formula, case, theory, remark, result
adsorbate-free amorphous HfO2, "reaction Ru(tmm)(CO)3 → RuC7H6O3* (in which its C bonds to the surface's O; Ru(tmm)(CO)3 = tricarbonyl(trimethylenemethane)ruthenium), cell footprint 1.19 nm², gas pressure set to 10 Pa", transition-state theory on optB88-vdW//r²SCAN+rVV10, "r2SCAN+rVV10 missed its lab check on sticking probabilities; one patch of a glass that a learned potential made; the adsorbed molecule has a nearly broken bond; the product can fall back, so it assumes a further step that takes 1 s", "log₁₀ of the net reaction rate per surface site (s⁻¹) at 150 °C, side reactions ignored -1.6; log₁₀ of the net reaction rate per surface site (s⁻¹) at 250 °C, side reactions ignored -4.2; log₁₀ of the net reaction rate per surface site (s⁻¹) at 350 °C, side reactions ignored -6.0; log₁₀ of the net reaction rate per surface site (s⁻¹) at 450 °C, side reactions ignored -7.3"
bare Ru(0001), "reaction [C4H9S]* + HfCp2Me2 → Me* + [C4H9S]Hf(C5H5)2Me (HfCp2Me2 = bis(cyclopentadienyl)dimethylhafnium) at a full inhibitor layer of butanethiol (bound by BuSH → C4H9S* + ½ H2; 5.7 per nm²), 1.57 nm² cell, gas at 10 Pa", transition-state theory on rev-vdW-DF2//r²SCAN+rVV10, "not checked against measurements; an inhibitor lifts off the surface, over an unknown barrier; from a constrained structure, not a true saddle; the final products' energy is unknown; with estimated vibrations", "log₁₀ of the net reaction rate per surface site (s⁻¹) at 150 °C, side reactions ignored -78.2; log₁₀ of the net reaction rate per surface site (s⁻¹) at 250 °C, side reactions ignored -63.9; log₁₀ of the net reaction rate per surface site (s⁻¹) at 350 °C, side reactions ignored -54.2"
amorphous SiO2 slab terminated by 4.1 F per nm², "reaction Mo(PhEt)2 → Mo(PhEt)* + PhEt (Mo(PhEt)2 = bis(ethylbenzene)molybdenum), 1.45 nm² periodic slab model", optB88-vdW//r²SCAN+rVV10, r2SCAN+rVV10 missed its lab check on barriers; a lower path may exist; one patch of a glass that a learned potential made; the products lie above the transition state; the slab has a lower form, activation energy Ea referenced to the adsorbed state 2.06 eV
bare tungsten(110), "WF6 adsorbed on a full inhibitor layer of butanethiol (bound by BuSH → C4H9S* + ½ H2; 6.1 per nm²), less one molecule per cell,, cell footprint 1.48 nm², gas pressure set to 10 Pa", transition-state theory on rev-vdW-DF2//r²SCAN+rVV10, "not checked against measurements; the inhibitors move aside, over an unknown barrier; the reference layer relaxed to a lower form; with estimated vibrations", "log10 of the equilibrium fractional coverage of the molecular (non-dissociated) precursor state at 400 °C, ignoring its reactions -3.5"
"MoOF4-reacted AlN(0001) (N-H* → N-MoOF3*, HF byproduct) with an initial termination of NH2 on 3/4 and NH3 on 1/4 of the top Al sites", "H2 adsorbed, cell footprint 1.00 nm², gas pressure set to 10 Pa", transition-state theory on rev-vdW-DF2//r²SCAN+rVV10, not checked against measurements; the polar slab has an unscreened field; the precursor's own reaction is doubtful; the reference surface relaxed to a lower form, "log10 of the equilibrium fractional coverage of the molecular (non-dissociated) precursor state at 250 °C, ignoring its reactions -8.1"
"β-Si3N4(0001) (surface coverage per nm²: 6.0 Cl, 6.0 NH)", "reaction Cl* + RuO4 → RuO4Cl* (bound by one of its O in the place of that Cl), 1.50 nm² periodic slab model", r²SCAN+rVV10, not checked against measurements, reaction energy from the separated reactants to the adsorbed products 0.10 eV
hydrogen-terminated 4H-SiC(0001) surface with one H bonded to each topmost Si, "reaction Si-H* + Ru(PhEt)(Et-chd) → Si-Ru(PhEt)(Et-chd·H)* (Ru(PhEt)(Et-chd) = (1-ethyl-1,4-cyclohexadiene)(ethylbenzene)ruthenium), 0.98 nm² periodic slab model", r²SCAN+rVV10, not checked against measurements; on the hexagonally stacked one of this polytype's two terraces, "ΔE_rxn (separated reactants → adsorbed products, surface annealed) 0.58 eV"
"native oxide of Co metal (wurtzite CoO(0001) model, 5.7 bridging OH groups per nm²)", "reaction O-H* + HfCp(NMe2)3 → O-Hf(C5H5)(NMe2)2* + HNMe2 (HfCp(NMe2)3 = (cyclopentadienyl)tris(dimethylamido)hafnium), cell footprint 1.40 nm², gas pressure set to 10 Pa", transition-state theory on HSE06-D3(BJ)//r²SCAN+rVV10, r2SCAN+rVV10 missed its lab check on sticking probabilities; an upper limit; includes a rearrangement of the surface; no saddle was found, "log₁₀ of the net reaction rate per surface site (s⁻¹) at 150 °C, side reactions ignored 4.1; log₁₀ of the net reaction rate per surface site (s⁻¹) at 250 °C, side reactions ignored 4.1; log₁₀ of the net reaction rate per surface site (s⁻¹) at 350 °C, side reactions ignored 4.0; log₁₀ of the net reaction rate per surface site (s⁻¹) at 450 °C, side reactions ignored 4.0"
amorphous Al2O3 with 7.2 OH per nm², "reaction O-H* + SiMe2(NMe2)2 → O-SiMe2(NMe2)* + HNMe2 (SiMe2(NMe2)2 = bis(dimethylamino)dimethylsilane), 1.11 nm² cell, gas at 10 Pa", transition-state theory on r²SCAN+rVV10, this method missed its lab check on sticking probabilities; one patch of a glass that a learned potential made; the slab has a lower form, log10 of the reverse rate constant in s⁻¹ at 250 °C 1.9
"hydroxylated rutile SnO2(110), with 4.7 terminal OH and 4.7 bridging OH per nm²", "MoO2Cl2 adsorbed, 1.29 nm² periodic slab model", transition-state theory on rev-vdW-DF2//r²SCAN+rVV10, not checked against measurements; sensitive to the slab's thickness, Arrhenius E_des for intact molecular desorption at 250 °C 0.58 eV; log10 of the first-order rate constant for molecular desorption in s⁻¹ at 150 °C 10.7; log10 of the first-order rate constant for molecular desorption in s⁻¹ at 250 °C 12.1; log10 of the first-order rate constant for molecular desorption in s⁻¹ at 350 °C 12.9
bare copper(111), "reaction Hf(NMe2)4 → Hf(NMe2)3* + NMe2* (Hf(NMe2)4 = tetrakis(dimethylamido)hafnium) at a full inhibitor layer of butanoic acid (bound by nPrCOOH → C4H7O2* + ½ H2; 6.1 per nm²), less one molecule per cell,, cell footprint 1.48 nm², gas pressure set to 10 Pa", transition-state theory on rev-vdW-DF2//r²SCAN+rVV10, "not checked against measurements; a higher saddle may lie on the way; a surface atom is drawn up, over an unknown barrier; an unconfirmed saddle; the inhibitors move aside, over an unknown barrier; with estimated vibrations", "common logarithm of the forward reaction rate coefficient (per second, from the adsorbed state) at 250 °C -19.8"
"amorphous MoO3 with 4.1 OH per nm² (a model of molybdenum's native oxide), carrying the product of Ru(chd)(CO)3 → Ru(chd)(CO)2* + CO", "H2 adsorbed, 1.46 nm² cell", r²SCAN+rVV10, not checked against measurements; one patch of a glass that a learned potential made; the precursor's own reaction is doubtful, energy change on adsorption of the intact molecule (negative if bound) -0.07 eV
"clean c-TaN(100), distorted", "reaction [C2H3O2]* + HfCl4 → Cl* + [C2H3O2]HfCl3* at a full inhibitor layer of acetic acid (bound by AcOH → C2H3O2* + ½ H2; 5.2 per nm²), cell footprint 1.54 nm², gas pressure set to 10 Pa", transition-state theory on optB88-vdW//r²SCAN+rVV10, not checked against measurements; in the adsorbed product the ligand only bridges to the surface; the ideal slab's distortion is peculiar to this cell; with estimated vibrations, log10 of the reverse rate constant in s⁻¹ at 250 °C -0.3
bare W-terminated WC(0001), "bis(ethylcyclopentadienyl)ruthenium adsorbed on a full inhibitor layer of (dimethylamino)trimethylsilane (bound by SiMe3(NMe2) → SiC4H12N* + CH3*; 1.1 per nm²), cell footprint 0.88 nm², gas pressure set to 10 Pa", transition-state theory on r²SCAN+rVV10, not checked against measurements; crowded by its periodic images; with estimated vibrations, "log10 of the equilibrium fractional coverage of the molecular (non-dissociated) precursor state at 250 °C, ignoring its reactions -5.8"
bare TiN(100), "reaction RuO4 → RuO3* + O* at a full inhibitor layer of 2,2,6,6-tetramethyl-3,5-heptanedione (enol) (bound by Hthd → C11H19O2* + ½ H2; 1.7 per nm²), 1.78 nm² cell, gas at 10 Pa", transition-state theory on optB88-vdW//r²SCAN+rVV10, "not checked against measurements; from a constrained structure, not a true saddle; its electronic state is in doubt; no saddle was found; with estimated vibrations", lg of the reactive collision probability at the surface at 250 °C 0.0
adsorbate-free (111) surface of CoSi2 whose outermost trilayer is Si-Co-Si, "reaction HfCl4 → HfCl3* + Cl* at a full inhibitor layer of (dimethylamino)trimethylsilane (bound by SiMe3(NMe2) → SiC5H14N* + H*; 2.7 per nm²), less one molecule per cell,, cell footprint 1.10 nm², gas pressure set to 10 Pa", transition-state theory on r²SCAN+rVV10, "not checked against measurements; from a constrained structure, not a true saddle; the top may be a constrained point on the way into the layer; with estimated vibrations", "log10 of the reverse rate constant in s⁻¹ at 250 °C 6.6; log10(forward TOF / s⁻¹) at 250 °C, without the back reaction 3.5"
bare molybdenum(110), "reaction Al(iBu)3 → C12H26Al* + H* (by C-H scission; Al(iBu)3 = triisobutylaluminium) at a full inhibitor layer of butanethiol (bound by BuSH → C4H9S* + ½ H2; 5.9 per nm²), cell footprint 1.54 nm², gas pressure set to 10 Pa", transition-state theory on rev-vdW-DF2//r²SCAN+rVV10, "not checked against measurements; from a constrained structure, not a true saddle; the final products' energy is unknown; the inhibitors move aside, over an unknown barrier; with estimated vibrations", "log₁₀ of the net reaction rate per surface site (s⁻¹) at 150 °C, side reactions ignored -38.4; log₁₀ of the net reaction rate per surface site (s⁻¹) at 250 °C, side reactions ignored -31.7; log₁₀ of the net reaction rate per surface site (s⁻¹) at 350 °C, side reactions ignored -27.2"
OH-terminated a-WO3 (4.1 OH/nm²) as a model for tungsten native oxide, "reaction Ru(PhEt)(Et-chd) → Ru(PhEt)* + Et-chd (Ru(PhEt)(Et-chd) = (1-ethyl-1,4-cyclohexadiene)(ethylbenzene)ruthenium), cell footprint 1.46 nm², gas pressure set to 10 Pa", transition-state theory on r²SCAN+rVV10, "this method missed its lab check on sticking probabilities; a lower path may exist; an electron probably moves on adsorption; an upper limit; crowded by its periodic images; from a constrained structure, not a true saddle; its electronic state is in doubt; one patch of a glass that a learned potential made; the adsorbed molecule is an ion; with estimated vibrations", "log₁₀ of the net reaction rate per surface site (s⁻¹) at 150 °C, side reactions ignored -0.7; log₁₀ of the net reaction rate per surface site (s⁻¹) at 250 °C, side reactions ignored -0.9; log₁₀ of the net reaction rate per surface site (s⁻¹) at 350 °C, side reactions ignored -1.0; log₁₀ of the net reaction rate per surface site (s⁻¹) at 450 °C, side reactions ignored -1.0"
Ru(0001) surface covered by disordered RuO2 with 3.8 OH/nm² (Ru native-oxide model), "reaction O-H* + Ru(EtCp)2 → O-Ru(EtCp)* + EtCpH (Ru(EtCp)2 = bis(ethylcyclopentadienyl)ruthenium) at a full inhibitor layer of bis(dimethylamino)dimethylsilane (bound by SiMe2(NMe2)2 + H* → SiC4H12N* + C2H7N; 1.9 per nm²), cell footprint 1.57 nm², gas pressure set to 10 Pa", transition-state theory on optB88-vdW//r²SCAN+rVV10, not checked against measurements; a spectator ligand has slipped on or left its metal; its electronic state is in doubt; one patch of a glass that a learned potential made; with estimated vibrations, "log₁₀ of the net reaction rate per surface site (s⁻¹) at 150 °C, side reactions ignored -21.2; log₁₀ of the net reaction rate per surface site (s⁻¹) at 250 °C, side reactions ignored -17.4; log₁₀ of the net reaction rate per surface site (s⁻¹) at 350 °C, side reactions ignored -14.8"